Computed values

Calculations on wurtzite CuCl (P63mc) with optB86b-vdW (remark: doubtful: it includes the strain energy of another functional's geometry) yield an energy relative to the I41/amd structure of 6.80 meV/atom.

With r2SCAN, we obtain for MgSc2S4 (magnesium scandium sulfide) (Fd-3m, #227) (initial structure: Fd-3m) an energy relative to the I41/amd structure of 0.07 meV/atom.